Calculated properties

## cyclo[C(CH3)(SiCl3)CHCHCHCH] adsorbed on the mixed Sc/Si termination of ScSi(010), axes labelled c < a < b
rev-vdW-DF2 results
remark: some starts fell apart, so it may be short-lived
shortest Cl–Sc bond length between adsorbate and surface: 2.62 Å
shortest C–Sc bond length between adsorbate and surface: 2.43 Å
longest carbon-carbon bond length in the adsorbate: 1.57 Å
C-Si bond length of the adsorbed species: 1.90 Å
longest Si-Cl bond length in the adsorbate: 2.13 Å